Within r²SCAN+rVV10, a C atom (in C4H13AlN; bonded to 3 H and C) of reacted AlH3(NEtMe2) (split into C4H13AlN (on Cu) and H (on Cu)) on bare Cu(111) (coverage 1.14 per nm²) (remark: other products may be lower) is found to have a bond length C-H of 1.09 Å, a bond length C-C of 1.51 Å and a height above the adsorbate-free surface's top heavy atom of 3.4 Å.
The reaction Si-Si + HF → Si-F + H-Si of one molecule with one Si-Si bond in glassy SiO_x at x = 1.75 (Si40O70 structural model) (at one 2.37 Å Si–Si bond selected for a low-lying TS, attacked centre linked to 3 O and 1 Si, leaving centre to 3 O and 1 Si with its back bonds at 107°, 110° and 112° to that bond) was studied in rev-vdW-DF2 on r²SCAN+rVV10 geometries (remark: the same calculation in r2SCAN+rVV10 missed its lab check on reaction energies; the glass is a bond-switching model), where its reaction energy (from the free gas and the empty glass, negative if favourable) equals -1.32 eV.